Q: What does r2SCAN meta-GGA give for Co2Pd2Si [Cmmm, no. 65]?
A: The magnetization M is 0.7 μB per atom.

Task: estimate the r2SCAN meta-GGA result for K4NiO4 [C2/m, no. 12] (spins ferromagnetic).
Answer: magnetization M 0.2 μB per atom

Task: estimate the N12 result for NiMoO4 (nickel molybdate) [Cmcm, no. 63] (spins up-up-down-down).
Answer: magnetization M 0.0 μB per atom

Task: estimate the r2SCAN meta-GGA result for CoFePd6 [P4/mmm, no. 123] (at 10 GPa).
Answer: magnetization M 0.9 μB per atom

Q: What does GGA-PBEsol give for Ag4Cr [P-1, no. 2]?
A: The magnetization M is 0.0 μB per atom.

Task: estimate the GGA-PBEsol result for CuMn4Pt2Zn [C222, no. 21].
Answer: magnetization M 0.0 μB per atom

Q: What does AM05 give for Co2Nb [P63/mmc, no. 194]?
A: The magnetization M is 0.3 μB per atom.

Q: What does TM give for Ge2Mn [P4/mmm, no. 123] (spins alternating (001) planes)?
A: The magnetization M is 0.0 μB per atom.

Task: estimate the v2-sregTM result for Ga4Mn2Sc [I4/mmm, no. 139].
Answer: magnetization M 0.6 μB per atom

As measured, Fe3Pt (Cu3Au (L1_2) type, ordered, Pm-3m) has a saturation moment per atom of 2.2 μB (extrapolated to 0 K, magnetization).
Task: estimate the MVS result for Fe3Pt [P4/mmm].
Answer: magnetization M 2.4 μB per atom

Q: What does r2SCAN meta-GGA give for ludlockite As10Fe4O22Pb (-1% biaxial strain in the (001) plane) (remark: not the ground state)?
A: The magnetization M is 0.5 μB per atom.

Q: What does PBEsol+U give for CsCrSO6 [P312] (spins 120° spiral)?
A: The magnetization M is 0.0 μB per atom.

Q: What does r2SCAN meta-GGA give for B2 MnRh?
A: The magnetization M is 2.1 μB per atom.

Task: estimate the HSE06 hybrid DFT result for ClEuF [P4/nmm, no. 129] (+2% uniaxial strain along [001]).
Answer: magnetization M 2.3 μB per atom

Task: estimate the r2SCAN meta-GGA result for GdNbO4 (gadolinium niobate) [C2/c, no. 15] (+1% uniaxial strain along [010]).
Answer: magnetization M 1.2 μB per atom

Task: estimate the HSE06 hybrid DFT result for B2 MnNi (-0.5% biaxial strain in the (001) plane).
Answer: magnetization M 2.5 μB per atom

Q: What does r2SCAN meta-GGA give for Co5Ga6V [Immm, no. 71] (+3% biaxial strain in the (010) plane)?
A: The magnetization M is 0.4 μB per atom.

Task: estimate the HSE06 hybrid DFT result for Ba2MnSe4 [I4/mmm, no. 139] (remark: not the ground state).
Answer: magnetization M 0.0 μB per atom

Task: estimate the DFT-LDA result for BrO2U [Cmcm, no. 63].
Answer: magnetization M 0.2 μB per atom

Task: estimate the SCAN+rVV10 result for TiNbCu4Al2 [P4/mmm] (remark: doubtful).
Answer: magnetization M 0.1 μB per atom

Q: What does r2SCAN meta-GGA give for MnSn2 (manganese distannide) [I4/mcm, no. 140] (+2.4% biaxial strain in the (110) plane, other dimensions held)?
A: The magnetization M is 1.2 μB per atom.

Task: estimate the r2SCAN meta-GGA result for CoFe4Ni15 [P4/mmm, no. 123].
Answer: magnetization M 1.3 μB per atom

Q: What does GGA-PBEsol give for Fe6Ga6Mn [Immm, no. 71]?
A: The magnetization M is 1.1 μB per atom.

Q: What does GGA-PBEsol give for B2CrGaO6 [R-3, no. 148] (+1.5% uniaxial strain along [0001])?
A: The magnetization M is 0.3 μB per atom.